Q: What does r²SCAN+rVV10 shifted to the HSE06 gap give for Na2Pb3USe6 (C2/m)?
A: The calculated absorption threshold measured from the band-gap energy is 0.19 eV, the direct absorption onset at α = 10 μm⁻¹ is 3.09 eV, the direct absorption coefficient at 589 nm is 0.00 per μm and the ideal solar cell efficiency η (thickness L = 0.5 μm, direct absorption) is 11.6 %.

Q: What does r²SCAN+rVV10 shifted to the HSE06 gap give for Pb2HgO2Cl2 (C2/m)?
A: The zero-frequency electronic refractive index is 2.22, the ε_inf is 4.92, the refractive index at a wavelength of 589 nm is 2.31, the birefringence Δn at long wavelengths is 0.055, the birefringence value (Δn) at λ = 589 nm is 0.058 and the V_d is 18.

Q: What does r2SCAN meta-GGA give for Ba2AgAu3In4 (P-4m2)?
A: The density of states at the Fermi level with spin-orbit coupling is 0.57 per eV per atom.

Task: estimate the r2SCAN meta-GGA result for LaCuCmO4 (I4mm).
Answer: volume per atom 13.8 Å^3/atom

Task: estimate the r2SCAN meta-GGA result for Ti2NiAs2 (P63/mmc).
Answer: R(450 nm) 43 %, R(550 nm) 52 %, R(633 nm) 49 % and R(650 nm) 49 %

Q: What does r2SCAN meta-GGA give for TaRhGa2 (P4/mmm)?
A: The ε″ (interband, 3 eV) is 14 and the ε″ (interband, 5 eV) is 8.6.

Task: estimate the r2SCAN meta-GGA result for CrCoNi2 (I-4m2).
Answer: volume-normalised absorption cross-section of a small spherical particle in water over 400–700 nm 9.1 μm²/μm³ and volume-normalised absorption cross-section of a small spherical particle in water over 700–1350 nm 3.4 μm²/μm³

Task: estimate the r2SCAN meta-GGA result for BaSc2F8 (C2/m).
Answer: effective mass of holes in the b direction 12 m_0, hole eff. mass (11° from a) 17 m_0 and hole effective mass m_h* at 11° from the (001) normal 28 m_0

Q: What does r2SCAN meta-GGA give for MnPd4Al3 (R-3m)?
A: The magnetization M is 0.55 μ_B/atom.

Q: What does r2SCAN meta-GGA give for TaRhSi (Pnma)?
A: The EFG V_zz (Ta) is -11.6 ×10²¹ V/m², the asymmetry parameter η of the Ta EFG tensor is 0.30, the magnitude of e²qQ/h at the Ta site is 891 MHz, the highest Ta NQR frequency is 189 MHz, the EFG V_zz (Rh) is 1.47 ×10²¹ V/m² and the asymmetry parameter η of the Rh EFG tensor is 0.22.

Task: estimate the r²SCAN+U+rVV10 result for RbHg2MnBr8 (P-1).
Answer: magnetization M 0.33 μ_B/atom

Q: What does r2SCAN meta-GGA give for La3AsO3 (C2/m)?
A: The effective electron mass at 3° to the ab-plane normal is 0.89 m_0, the m_e* at 3° from a is 1.6 m_0 and the b-axis electron effective mass is 2.3 m_0.

Q: What does r²SCAN+U give for Ba2Nd2Co4O11 (P2/m)?
A: The EFG V_zz (Ba) is -6.30 ×10²¹ V/m², the asymmetry parameter η of the Ba EFG tensor is 0.83, the magnitude of e²qQ/h at the Ba site is 36.0 MHz and the highest Ba NQR frequency is 19.9 MHz.

Q: What does r2SCAN meta-GGA give for K2PbF4 (Pbam)?
A: The bulk modulus K is 33 GPa.

Task: estimate the r2SCAN meta-GGA result for La3Y4S8 (C2/m).
Answer: volume-normalised absorption cross-section of a small spherical particle in water over 400–700 nm 22 μm²/μm³ and volume-normalised absorption cross-section of a small spherical particle in water over 700–1350 nm 30 μm²/μm³

Task: estimate the r²SCAN shifted to the HSE06 gap result for KTlBeF6 (P21/m).
Answer: real part of the refractive index at 589 nm with the electric field 53° off the a axis 1.54, refractive index (589 nm, 30° from c) 1.55 and index of refraction along b at a wavelength of 589 nm 1.57